{"compound": "SSe2Sn2Te", "space_group": "#156", "method": "r2SCAN meta-GGA", "mean density of states in a window of roughly ±0.2 eV centred on E_F [states/eV per atom]": 0.181}
{"compound": "BaO6Sb2", "space_group": "#123", "system": "-1% (001) biaxial strain", "method": "r2SCAN meta-GGA", "mean density of states in a window of roughly ±0.2 eV centred on E_F [states/eV per atom]": 0.164, "energy relative to the unstrained structure [meV atom⁻¹]": 3.132, "mean in-plane stress (negative in compression) [GPa]": -3.655}
{"compound": "As2La2O2PdZn", "space_group": "#115", "system": "+1.6% strain applied along the [100] axis", "method": "DFT (PBEsol)", "mean density of states in a window of roughly ±0.2 eV centred on E_F [states/eV per atom]": 0.444, "energy relative to the unstrained structure [meV atom⁻¹]": 1.280, "uniaxial normal stress (compression negative) [GPa]": 1.615}
{"compound": "Pt", "space_group": "#225", "system": "uniaxial strain ∥ [111]: +3%, transverse dimensions constant", "method": "DFT (PBEsol)", "mean density of states in a window of roughly ±0.2 eV centred on E_F [states/eV per atom]": 1.834, "average v_F [10⁵ m/s]": 4.159, "directionally averaged bare plasma frequency [eV]": 8.704, "Drude plasma frequency for light polarized in the basal plane [eV]": 8.920, "ħω_p,c [eV]": 8.253, "direction-averaged ρλ [10⁻¹⁶ Ω m²]": 3.558, "lab value": "unstrained Pt (Fm-3m): plasma energy = 5.1 eV, plasma energy = 6.6 eV (300 K, infrared Drude fit)"}